First-principles data

DFT (PBEsol) predicts that Cd$_4$SeTe$_3$ (space group Amm2) has a hole mass (harmonic mean over directions) of 0.136 m_e, a shear modulus (Hill average) of 14.43 GPa, a Young's modulus (Hill average) of 39.00 GPa, a Poisson's ratio (Hill average) of 0.351, a longitudinal speed of sound in a polycrystal of 3.298 km/s and a transverse speed of sound in a polycrystal of 1.578 km/s. optB86b-vdW predicts that Sb4Te3SeBr4 (space group P3m1) has a hole mass (harmonic mean over directions) of 0.843 m_e and an energy of mixing from SbTeBr and SbSeBr in the P3m1 structure of 3.034 meV/atom. DFT (PBEsol) gives BaSrGe$_2$N$_4$ (space group I-4) a hole mass (harmonic mean over directions) of 0.983 m_e, a shear modulus (Hill average) of 51.24 GPa, a Young's modulus (Hill average) of 133.7 GPa, an elastic constant C11 of 242.5 GPa, an elastic constant C12 of 75.94 GPa and an elastic constant C13 of 86.12 GPa. DFT (PBEsol) predicts that Ag$_2$AuGaF$_6$ (space group C2/m) (remark: doubtful) has a hole mass (harmonic mean over directions) of 2.183 m_e. DFT (PBEsol) predicts that Cd$_4$ZnSTe$_2$Se$_2$ (space group C2) has a hole mass (harmonic mean over directions) of 0.151 m_e and an energy of mixing from Cd4ZnSTe4 and Cd4ZnSSe4 in the Imm2 structure of 7.192 meV/atom. PBEsol+D3 predicts that Mg$_3$HgTe$_2$Se$_2$ (space group Cmm2) (remark: doubtful) has a hole mass (harmonic mean over directions) of 0.286 m_e. r²SCAN+D4 predicts that a freestanding sheet of CaZnAsCl (space group R-3m) (thickness 1 layer) has a hole mass (harmonic mean over directions) of 0.231 m_e. DFT (PBEsol) predicts that CsInBr$_3$ (space group P-1) (remark: doubtful) has a hole mass (harmonic mean over directions) of 1.694 m_e.